Relaxed structures from a DFT study of Si(CH3)2(N(C(CH3)(NCH3))(CH3)) adsorbed on Co(0001)

They can include metastable forms and reference structures, such as a clean host or a free molecule. Learned potentials proposed many of the starting structures, and made any amorphous part.

A slab (C6Co64H15N2Si, net moment 102.4 μB), relaxed in rev-vdW-DF2 with the first 32 atoms held:
88
Lattice="9.913 0 0 -4.9565 8.5849 0 0 0 25" pbc="T T F"
Co 0 1.431 6
Co 2.478 1.431 6
Co 4.957 1.431 6
Co 7.435 1.431 6
Co -1.239 3.577 6
Co 1.239 3.577 6
Co 3.717 3.577 6
Co 6.196 3.577 6
Co -2.478 5.723 6
Co 0 5.723 6
Co 2.478 5.723 6
Co 4.957 5.723 6
Co -3.717 7.87 6
Co -1.239 7.87 6
Co 1.239 7.87 6
Co 3.717 7.87 6
Co 1.239 0.715 8.001
Co 3.717 0.715 8.001
Co 6.196 0.715 8.001
Co 8.674 0.715 8.001
Co 0 2.862 8.001
Co 2.478 2.862 8.001
Co 4.957 2.862 8.001
Co 7.435 2.862 8.001
Co -1.239 5.008 8.001
Co 1.239 5.008 8.001
Co 3.717 5.008 8.001
Co 6.196 5.008 8.001
Co -2.478 7.154 8.001
Co 0 7.154 8.001
Co 2.478 7.154 8.001
Co 4.957 7.154 8.001
Co 2.471 1.432 10.025
Co 4.959 1.429 10.021
Co -1.236 3.576 10.033
Co 1.232 3.564 10.038
Co 3.714 3.571 10.031
Co 6.2 3.572 10.02
Co -2.472 5.719 10.033
Co 0.007 5.74 10.049
Co 2.475 5.717 10.014
Co 4.959 5.715 10.028
Co -3.7 7.87 10.021
Co 3.721 7.874 10.047
Co -0.022 1.419 10.06
Co 7.439 1.422 10.065
Co -1.213 7.86 10.054
Co 1.255 7.869 10.07
Co 3.666 0.742 11.943
Co 5.007 7.123 11.945
Co 1.242 0.704 11.959
Co 6.122 0.784 12.024
Co -0.018 2.859 11.99
Co 2.473 2.867 11.977
Co 4.952 2.885 11.958
Co 7.441 2.871 11.994
Co -1.222 5.023 11.973
Co 1.248 4.992 11.959
Co 3.728 5.005 11.962
Co 6.219 4.992 11.974
Co -2.452 7.146 11.966
Co 2.546 7.105 12.034
Co 8.66 0.659 12.09
Co 0.056 7.183 12.089
N 0.952 8.235 13.603
C 2.265 7.75 13.915
N 8.228 0.225 14.119
Si 7.888 2.066 14.095
H 4.096 0.352 14.438
H 4.834 7.394 14.417
H 0.43 2.697 14.588
H 0.327 0.495 14.718
H 1.483 5.925 14.733
C -0.006 8.306 14.73
H 5.458 2.343 14.84
C 4.475 8.351 14.839
H 3.235 6.059 14.922
C 2.299 6.63 14.949
H -0.395 7.31 14.996
C -0.558 2.803 15.063
H -0.762 3.884 15.145
C 6.455 2.558 15.242
H 6.536 3.652 15.355
H 5.429 0.162 15.62
H 4.269 8.213 15.915
H 2.161 7.027 15.973
H -0.506 2.387 16.085
H 6.563 2.102 16.242

A slab (C6Co64H15N2Si, net moment 103.3 μB), relaxed in rev-vdW-DF2 with the first 32 atoms held:
88
Lattice="9.913 0 0 -4.9565 8.5849 0 0 0 25" pbc="T T F"
Co 0 1.431 6
Co 2.478 1.431 6
Co 4.957 1.431 6
Co 7.435 1.431 6
Co -1.239 3.577 6
Co 1.239 3.577 6
Co 3.717 3.577 6
Co 6.196 3.577 6
Co -2.478 5.723 6
Co 0 5.723 6
Co 2.478 5.723 6
Co 4.957 5.723 6
Co -3.717 7.87 6
Co -1.239 7.87 6
Co 1.239 7.87 6
Co 3.717 7.87 6
Co 1.239 0.715 8.001
Co 3.717 0.715 8.001
Co 6.196 0.715 8.001
Co 8.674 0.715 8.001
Co 0 2.862 8.001
Co 2.478 2.862 8.001
Co 4.957 2.862 8.001
Co 7.435 2.862 8.001
Co -1.239 5.008 8.001
Co 1.239 5.008 8.001
Co 3.717 5.008 8.001
Co 6.196 5.008 8.001
Co -2.478 7.154 8.001
Co 0 7.154 8.001
Co 2.478 7.154 8.001
Co 4.957 7.154 8.001
Co 0.005 1.431 10.034
Co 7.439 1.43 10.032
Co -1.235 3.576 10.026
Co 1.243 3.57 10.032
Co 3.723 3.575 10.024
Co 6.206 3.571 10.021
Co 0.001 5.721 10.036
Co 2.483 5.718 10.03
Co 4.96 5.719 10.023
Co 1.242 7.867 10.032
Co 3.722 7.872 10.031
Co 2.505 1.416 10.056
Co 4.94 1.412 10.053
Co -2.465 5.742 10.055
Co -3.694 7.859 10.057
Co -1.246 7.878 10.103
Co 4.971 2.877 11.946
Co 6.192 4.99 11.948
Co 1.212 0.736 11.954
Co 6.219 0.715 11.955
Co 8.673 0.72 11.985
Co -0.003 2.869 11.981
Co 2.471 2.878 11.954
Co 7.443 2.867 11.966
Co -1.216 5.003 11.995
Co 1.248 4.997 11.981
Co 3.717 5.007 11.965
Co 0.04 7.128 11.985
Co 2.492 7.15 11.968
Co 4.934 7.152 11.951
Co 3.725 0.721 12.132
Co -2.506 7.149 12.125
Si -1.129 6.07 14.041
N 3.513 0.754 14.128
H 5.001 2.226 14.238
N -2.58 7.304 14.284
H 5.927 5.739 14.36
H 0.768 7.763 14.532
H 5.243 7.339 14.687
C 4.121 1.901 14.818
C -2.218 8.547 14.819
H 3.424 2.755 14.871
H 7.465 4.069 14.935
C -3.794 6.694 14.869
C 0.311 6.879 15
H 1.099 6.113 15.091
H -0.706 3.965 15.234
C -1.568 4.651 15.239
H 4.471 1.637 15.829
H -3.693 6.495 15.949
H -0.033 7.148 16.016
H 1.098 0.361 16.13
C 2.198 0.317 16.177
H -1.708 5.03 16.267
H 2.553 1.291 16.521
H -2.496 8.139 16.927

A slab (C6Co64H15N2Si, net moment 102.6 μB), relaxed in rev-vdW-DF2 with the first 32 atoms held:
88
Lattice="9.913 0 0 -4.9565 8.5849 0 0 0 25" pbc="T T F"
Co 0 1.431 6
Co 2.478 1.431 6
Co 4.957 1.431 6
Co 7.435 1.431 6
Co -1.239 3.577 6
Co 1.239 3.577 6
Co 3.717 3.577 6
Co 6.196 3.577 6
Co -2.478 5.723 6
Co 0 5.723 6
Co 2.478 5.723 6
Co 4.957 5.723 6
Co -3.717 7.87 6
Co -1.239 7.87 6
Co 1.239 7.87 6
Co 3.717 7.87 6
Co 1.239 0.715 8.001
Co 3.717 0.715 8.001
Co 6.196 0.715 8.001
Co 8.674 0.715 8.001
Co 0 2.862 8.001
Co 2.478 2.862 8.001
Co 4.957 2.862 8.001
Co 7.435 2.862 8.001
Co -1.239 5.008 8.001
Co 1.239 5.008 8.001
Co 3.717 5.008 8.001
Co 6.196 5.008 8.001
Co -2.478 7.154 8.001
Co 0 7.154 8.001
Co 2.478 7.154 8.001
Co 4.957 7.154 8.001
Co 0.008 1.423 10.019
Co 2.5 1.432 10.027
Co 7.443 1.418 10.047
Co -1.23 3.57 10.025
Co 1.251 3.57 10.028
Co 3.73 3.573 10.024
Co 6.196 3.578 10.032
Co -2.473 5.716 10.036
Co 0.007 5.714 10.022
Co 2.492 5.718 10.013
Co -3.732 7.861 10.045
Co -1.239 7.872 10.02
Co 4.986 1.422 10.059
Co 4.958 5.742 10.063
Co 1.248 7.873 10.059
Co 3.715 7.864 10.078
Co 1.283 0.742 11.942
Co -0.058 7.125 11.946
Co 3.742 0.713 11.971
Co 8.724 0.763 12.031
Co 0.007 2.865 11.961
Co 2.501 2.878 11.973
Co 4.965 2.851 11.978
Co 7.433 2.88 11.952
Co -1.241 4.995 11.971
Co 1.228 4.987 11.96
Co 3.72 5.005 11.99
Co 6.189 5.016 11.989
Co 2.396 7.087 12.027
Co -2.474 7.151 11.953
Co 6.266 0.686 12.091
Co 4.959 7.202 12.097
N 2.238 8.223 13.612
C 8.51 0.116 13.927
Si 4.173 5.8 14.094
N 4.549 7.636 14.117
H 1.171 0.447 14.427
H 0.412 7.57 14.453
H 6.622 5.132 14.575
H 7.75 1.952 14.74
H -3.356 7.339 14.714
C 1.274 8.194 14.737
C -4.155 8.077 14.841
H -0.412 1.801 14.918
H 1.745 5.572 14.858
H 5.854 0.616 14.98
C 8.56 1.24 14.954
H 5.416 3.961 15.134
C 5.634 5.038 15.055
C 2.74 5.34 15.254
H 2.802 4.245 15.373
H 1.743 7.766 15.638
H -4.361 8.208 15.918
H 8.426 0.851 15.982
H 5.696 5.452 16.077
H 2.864 5.799 16.251

A slab (C6Co64H15N2Si, net moment 103.2 μB), relaxed in rev-vdW-DF2 with the first 32 atoms held:
88
Lattice="9.913 0 0 -4.9565 8.5849 0 0 0 25" pbc="T T F"
Co 0 1.431 6
Co 2.478 1.431 6
Co 4.957 1.431 6
Co 7.435 1.431 6
Co -1.239 3.577 6
Co 1.239 3.577 6
Co 3.717 3.577 6
Co 6.196 3.577 6
Co -2.478 5.723 6
Co 0 5.723 6
Co 2.478 5.723 6
Co 4.957 5.723 6
Co -3.717 7.87 6
Co -1.239 7.87 6
Co 1.239 7.87 6
Co 3.717 7.87 6
Co 1.239 0.715 8.001
Co 3.717 0.715 8.001
Co 6.196 0.715 8.001
Co 8.674 0.715 8.001
Co 0 2.862 8.001
Co 2.478 2.862 8.001
Co 4.957 2.862 8.001
Co 7.435 2.862 8.001
Co -1.239 5.008 8.001
Co 1.239 5.008 8.001
Co 3.717 5.008 8.001
Co 6.196 5.008 8.001
Co -2.478 7.154 8.001
Co 0 7.154 8.001
Co 2.478 7.154 8.001
Co 4.957 7.154 8.001
Co 0.008 1.431 10.03
Co 2.488 1.432 10.032
Co -1.23 3.573 10.03
Co 1.248 3.577 10.025
Co 3.72 3.57 10.02
Co 6.202 3.576 10.024
Co -2.47 5.72 10.03
Co 0.012 5.723 10.036
Co 4.967 5.719 10.022
Co -3.708 7.872 10.03
Co -1.228 7.869 10.033
Co 4.986 1.414 10.054
Co 7.421 1.417 10.053
Co 2.479 5.743 10.056
Co 1.259 7.879 10.103
Co 3.707 7.859 10.054
Co 4.95 2.881 11.947
Co 3.731 4.991 11.948
Co 1.248 0.721 11.982
Co 3.702 0.716 11.956
Co 8.708 0.735 11.951
Co 0.011 2.871 11.976
Co 2.478 2.867 11.968
Co 7.45 2.878 11.951
Co -1.239 4.997 11.981
Co 1.225 5.004 11.995
Co 6.207 5.009 11.965
Co -0.031 7.129 11.985
Co -2.484 7.151 11.967
Co 4.988 7.152 11.951
Co 6.195 0.723 12.132
Co 2.515 7.153 12.126
Si 1.144 6.08 14.038
N 6.411 0.761 14.125
H 4.923 2.232 14.232
N 2.594 7.313 14.286
H 4.002 5.75 14.36
H -0.761 7.769 14.517
H 4.683 7.349 14.693
C 5.804 1.91 14.812
C 2.234 8.558 14.816
H 6.501 2.764 14.863
H 2.461 4.081 14.937
C 3.807 6.703 14.871
C -0.3 6.891 14.99
H -1.083 6.122 15.09
H 0.718 3.976 15.232
C 1.58 4.662 15.238
H 5.455 1.648 15.825
H 3.703 6.502 15.95
H 0.046 7.17 16.003
H 8.837 0.386 16.115
C 7.738 0.336 16.169
H 1.716 5.044 16.266
H 7.381 1.309 16.512
H 2.529 8.161 16.924

A slab (C6Co64H15N2Si, net moment 102.7 μB), relaxed in rev-vdW-DF2 with the first 32 atoms held:
88
Lattice="9.913 0 0 -4.9565 8.5849 0 0 0 25" pbc="T T F"
Co 0 1.431 6
Co 2.478 1.431 6
Co 4.957 1.431 6
Co 7.435 1.431 6
Co -1.239 3.577 6
Co 1.239 3.577 6
Co 3.717 3.577 6
Co 6.196 3.577 6
Co -2.478 5.723 6
Co 0 5.723 6
Co 2.478 5.723 6
Co 4.957 5.723 6
Co -3.717 7.87 6
Co -1.239 7.87 6
Co 1.239 7.87 6
Co 3.717 7.87 6
Co 1.239 0.715 8.001
Co 3.717 0.715 8.001
Co 6.196 0.715 8.001
Co 8.674 0.715 8.001
Co 0 2.862 8.001
Co 2.478 2.862 8.001
Co 4.957 2.862 8.001
Co 7.435 2.862 8.001
Co -1.239 5.008 8.001
Co 1.239 5.008 8.001
Co 3.717 5.008 8.001
Co 6.196 5.008 8.001
Co -2.478 7.154 8.001
Co 0 7.154 8.001
Co 2.478 7.154 8.001
Co 4.957 7.154 8.001
Co -0.003 1.421 10.021
Co 2.479 1.419 10.049
Co 7.422 1.43 10.024
Co -1.242 3.571 10.027
Co 1.239 3.57 10.025
Co 3.723 3.578 10.031
Co 6.188 3.571 10.03
Co -2.476 5.717 10.016
Co 0.001 5.712 10.019
Co 2.481 5.723 10.032
Co -1.237 7.875 10.05
Co 1.257 7.87 10.023
Co 4.937 1.418 10.057
Co 4.962 5.743 10.05
Co -3.709 7.865 10.081
Co 3.74 7.861 10.065
Co 0.071 7.125 11.935
Co 6.176 0.713 11.972
Co 8.628 0.737 11.976
Co 1.197 0.769 12.037
Co 4.941 2.843 11.983
Co -0.003 2.86 11.958
Co 2.483 2.883 11.962
Co 7.423 2.865 11.962
Co -1.217 4.985 11.963
Co 1.255 5.003 11.963
Co 3.726 5.01 11.965
Co 6.207 4.995 11.953
Co -2.387 7.095 12.013
Co 2.5 7.167 12.008
Co 3.645 0.682 12.095
Co 4.998 7.162 12.112
N -2.19 8.216 13.605
C 1.444 0.127 13.908
N 5.407 7.617 14.098
Si 3.596 7.983 14.055
H -0.331 7.571 14.359
H -3.085 6.122 14.616
H 8.354 1.902 14.666
C -1.227 8.099 14.721
H 2.248 1.895 14.846
H 2.955 5.598 14.761
H 0.487 1.788 14.946
H 5.144 5.69 14.938
C 1.407 1.199 14.987
C 5.865 6.514 14.974
H 4.046 0.501 15.101
H 6.963 0.909 15.134
C 8.065 0.929 15.086
C 2.796 6.622 15.124
H 1.71 6.796 15.142
H -1.656 7.523 15.559
H 1.485 0.753 15.998
H -3.948 6.858 16.02
H 8.462 0.835 16.113
H 3.171 6.707 16.16
